Simulation summary

formula & space group & method & mean atomic volume [Å^3/atom] \\
\hline
monoclinic In9Al2GaAs12 & Cm, No. 8 & MACE-MPA-0 (machine-learned potential) & 28.1 \\
tetragonal Mg2AgAu & P4/mmm, No. 123 & r2SCAN & 17.7 \\